Formula, Case, Theory, Remark, Result
amorphous InGaZnO₄ cooled from the melt at 3 K/ps, "O atom (bonded to 2 In and 1 Ga; 1.79 Å from the defect) at an O vacancy holding two H (charge +2; as one H on metal and a hydroxyl; the missing O was bonded to 3 In and 1 Zn; nearest metals In at 2.1 Å, In at 2.1 Å, In at 2.6 Å, Zn at 2.7 Å and Ga at 3.2 Å)", DFT (r2SCAN), such values missed their lab check; a learned potential made the glass, C_Q(¹⁷O) 3.21 MHz; EFG asymmetry parameter η 0.27
amorphous In₂O₃, "O atom (bonded to 4 In; 3.97 Å from the defect) at an O vacancy holding two H (charge 0; as two H on metals; the missing O was bonded to 4 In; nearest metals In at 1.8 Å, In at 2.4 Å, In at 2.5 Å, In at 3.1 Å and In at 3.7 Å)", LAK on r2SCAN geometries, such values missed their lab check; a learned potential made the glass, C_Q(¹⁷O) 1.46 MHz